DFT results

| Formula | Symmetry | Case | Functional | Remark | Result |
|---|---|---|---|---|---|
| GaSnTe | C2/m | - | DFT (LDA) | - | D(E) averaged from about 0.4 eV below to about 0.4 eV above EF 0.184 states/eV per atom |
| HfTi₃C₂N₂ | P4/mmm | - | MS2 | - | D(E) averaged from about 0.4 eV below to about 0.4 eV above EF 0.299 states/eV per atom |
| Mg₃Y₃PtPd₂ | P31m | neutral platinum on the yttrium site, calculated in a cell of 54 atoms | DFT (r2SCAN) | - | D(E) averaged from about 0.4 eV below to about 0.4 eV above EF 0.631 states/eV per atom |
| Ni6Cu3Sn2Sb | P-3m1 | - | DFT (r2SCAN) | - | D(E) averaged from about 0.4 eV below to about 0.4 eV above EF 0.525 states/eV per atom |
| Ag₂PO₄ | I4/mmm | - | BLYP | - | D(E) averaged from about 0.4 eV below to about 0.4 eV above EF 0.400 states/eV per atom |
| ZrNi₂Si₂ | I4/mmm | gallium-on-silicon substitution, x_Ga = 25% | AM05 | - | D(E) averaged from about 0.4 eV below to about 0.4 eV above EF 0.671 states/eV per atom |
| CrMn₂C | Cmcm | neutral carbon monovacancy, calculated in a cell of 24 atoms | vdW-DF-C09 | - | D(E) averaged from about 0.4 eV below to about 0.4 eV above EF 0.981 states/eV per atom |
| NbSe₂ | P6₃/mmc | hafnium-on-niobium substitution (site 1 of 2), 1 of 12 replaced | r2SCAN+D3(BJ) | - | D(E) averaged from about 0.4 eV below to about 0.4 eV above EF 0.588 states/eV per atom |
| NbWB | P2₁/m | - | vdW-DF-cx | - | D(E) averaged from about 0.4 eV below to about 0.4 eV above EF 0.316 states/eV per atom |
| La4SnPTe2 | P2/m | neutral Te-on-Sn antisite, 32-atom cell | SOGGA | - | D(E) averaged from about 0.4 eV below to about 0.4 eV above EF 0.429 states/eV per atom |
| Mg₃CuO₄ | Pm3̄m | - | PBEsol+D3 | - | D(E) averaged from about 0.4 eV below to about 0.4 eV above EF 0.167 states/eV per atom |
| In₂TeSe | R3̄m | neutral indium monovacancy, calculated in a cell of 28 atoms | hybrid DFT (HSE06) | - | D(E) averaged from about 0.4 eV below to about 0.4 eV above EF 0.345 states/eV per atom |
| Ti4CN2 | P1 | - | hybrid DFT (HSE06) | - | D(E) averaged from about 0.4 eV below to about 0.4 eV above EF 0.272 states/eV per atom |
| Pd₇Au₃Zn₂ | Fmmm | silver-on-zinc substitution, 1 of 6 replaced | DFT (PBEsol) | - | D(E) averaged from about 0.4 eV below to about 0.4 eV above EF 0.748 states/eV per atom |
| Sc₁₀Sb₃As₃ | P6̄2m | gallium-on-arsenic substitution, 1 of 6 replaced | DFT (PBEsol) | - | D(E) averaged from about 0.4 eV below to about 0.4 eV above EF 0.802 states/eV per atom |
| Sc2AuGa3 | P3m1 | - | r2SCAN+SOC | - | D(E) averaged from about 0.4 eV below to about 0.4 eV above EF 0.264 states/eV per atom |
| RuPtNi₂Al₄ | P4/mmm | copper-on-nickel substitution (site 1 of 2), 1 of 8 replaced | SOGGA | - | D(E) averaged from about 0.4 eV below to about 0.4 eV above EF 0.376 states/eV per atom |
| Ti3TaNb2Ru6 | P-3m1 | - | HSE12s | - | D(E) averaged from about 0.4 eV below to about 0.4 eV above EF 0.638 states/eV per atom |
| D022 TaPd3 | I4/mmm | Sn substituting for Ta, 20% Sn | r2SCAN+SOC | - | D(E) averaged from about 0.4 eV below to about 0.4 eV above EF 0.388 states/eV per atom |
| AlB2-type ScB₂ | P6/mmm | lead-on-scandium substitution, x_Pb = 12.5% | hybrid DFT (HSE06) | - | D(E) averaged from about 0.4 eV below to about 0.4 eV above EF 0.257 states/eV per atom |
| Ni₃AuBi₈ | R3̄ | - | hybrid DFT (HSE06) | - | D(E) averaged from about 0.4 eV below to about 0.4 eV above EF 0.381 states/eV per atom |
| TaNbCN | P63mc | neutral N vacancy, 32-atom cell | HSEsol | - | D(E) averaged from about 0.4 eV below to about 0.4 eV above EF 0.248 states/eV per atom |
| SrFeCr2O8 | P-3m1 | neutral Sr interstitial, 36-atom cell | DFT (r2SCAN) | doubtful | D(E) averaged from about 0.4 eV below to about 0.4 eV above EF 0.284 states/eV per atom; near-EF spin polarization -99.61 %; net magnetic moment of the simulation cell (spin only) 10 Bohr magnetons; maximum atom-resolved spin moment 3.736 Bohr magnetons |
| VRh₆Al | P4/mmm | gold-on-rhodium substitution (site 2 of 2), 1 of 24 replaced | MS1 | - | D(E) averaged from about 0.4 eV below to about 0.4 eV above EF 0.689 states/eV per atom |
| Hf₂Ti₃CN₄ | I4mm | zirconium-on-hafnium substitution (next to 1 C and 5 N), x_Zr = 10% | rSCAN | - | D(E) averaged from about 0.4 eV below to about 0.4 eV above EF 0.362 states/eV per atom |
| W2Mo3N5 | P-6m2 | P substituting for N (site 1 of 3), 20% P | SCAN+rVV10 | - | D(E) averaged from about 0.4 eV below to about 0.4 eV above EF 0.557 states/eV per atom |
| Mo₂CrRuN₄ | P3m1 | neutral ruthenium monovacancy, calculated in a cell of 32 atoms | DFT (r2SCAN) | - | D(E) averaged from about 0.4 eV below to about 0.4 eV above EF 0.487 states/eV per atom |
| Tl₂VF₆ | Fm3̄m | neutral vanadium monovacancy, calculated in a cell of 36 atoms | DFT (PBEsol) | - | D(E) averaged from about 0.4 eV below to about 0.4 eV above EF 0.393 states/eV per atom; net magnetic moment of the simulation cell (spin only) 0.000 Bohr magnetons; maximum atom-resolved spin moment 0.000 Bohr magnetons |
| ScZrRu₂ | Fm3̄m | neutral scandium monovacancy, calculated in a cell of 32 atoms | OFR2 | - | D(E) averaged from about 0.4 eV below to about 0.4 eV above EF 0.684 states/eV per atom |
| NbIr | P4/mmm | antimony-on-niobium substitution, 1 of 16 replaced | hybrid DFT (HSE06) | - | D(E) averaged from about 0.4 eV below to about 0.4 eV above EF 0.601 states/eV per atom |
| TaW₃S₄Se₄ | Pmm2 | antimony-on-selenium substitution (next to 3 W), 1 of 8 replaced | GFN1-xTB (tight binding) | - | D(E) averaged from about 0.4 eV below to about 0.4 eV above EF 0.446 states/eV per atom |
| MgCu₈In₃ | P3m1 | neutral indium monovacancy (next to 12 Cu, 3 In and 1 Mg), calculated in a cell of 36 atoms | DFT (PBEsol) | - | D(E) averaged from about 0.4 eV below to about 0.4 eV above EF 0.330 states/eV per atom |